| formula | space group | case | functional | result |
|---|---|---|---|---|
| SnGe₂Si₅ | #121 | - | mBJ | conduction-band effective mass 0.30 m_e |
| ZnInGeAs₃ (010) | #8 | 4.1 Å thick film | SOGGA | E_vac − E_VBM 5.05 eV |